Calculated properties

formula, symmetry, system, method, result
As2Te2S, R-3m, start: r²SCAN, G0W0 from r²SCAN, minimum direct G0W0 band gap (r2SCAN starting point) 1.04 eV; r2SCAN-based G0W0 direct–fundamental gap difference 0.10 eV
FeNbO4, P21/c, -, "HSE06, on the structure from r²SCAN+U, of the electrons alone, at long wavelengths", n 2.408; double refraction 0.147
half-Heusler TiNiGe, F-43m, temperature: 300, Boltzmann equation in r²SCAN, "mean phonon thermal conductivity at room temperature calculated with the r2SCAN functional 26.2 W m-1 K-1; minimum principal component of κ_ph(300 K) from the BTE at the r²SCAN level 26.16 W m-1 K-1; κ_ph anisotropy ratio (max/min, 300 K, r2SCAN-BTE) 1.00; ⟨Γ/ω⟩ (phonon BTE, r2SCAN, 300 K) 0.30 %; wave-like tunneling fraction of the lattice thermal conductivity at room temperature from the Boltzmann transport equation with r2SCAN 0.32 %"
manganese platinum oxide Mn2PtO6, P2_12_12, -, PBEsol+DMFT at 600 K with no U on the anions, "photon energy at α = 5 × 10⁴ cm⁻¹ for an insulator in DMFT 1.2 eV; DMFT absorption coefficient at 633 nm 18.5 per μm; R(633 nm) from DMFT 33 %; paramagnetic band gap in the DMFT optical calculation 0.7 eV; α_sol (200 nm insulator film, DMFT) 78 %"
LiMg11HgAu5Al6O24, P-1, -, r²SCAN+rVV10, atomic volume 10 Å^3/atom
cesium aluminum oxide Cs8AlO4, I-42m, -, r2SCAN meta-GGA, atomic volume 53 Å^3/atom
copper cadmium platinum oxide CuCdPt2O6, Cmmm, temperature: 300, Boltzmann equation in the hybrid HSE06, "average phonon linewidth as a percentage of frequency at room temperature from a BTE calculation at the HSE06 level 0.65 %; fractional contribution of the wave-like channel to κ_ph at room temperature (BTE, HSE06 force constants) 0.57 %"
indium telluride InTe, R3m, -, r²SCAN+rVV10, net magnetization 0.0 μB per atom
Sc3Se4, C2/m, -, r²SCAN+rVV10, a-axis plasma frequency 2.83 eV; plasma frequency along the b axis 3.44 eV; c-axis plasma energy ħω_p 2.96 eV; max. eigenvalue of the ω_p tensor 3.44 eV
PdSiSe, Pca2_1, -, r2SCAN meta-GGA, atomic volume 18 Å^3/atom
gamma-Sr3WO6, -, -, r²SCANh, heat of formation -3.0 eV/atom
MgGaF3, Pm-3m, (310) surface, r2SCAN meta-GGA, γ_surf 0.4 J m-2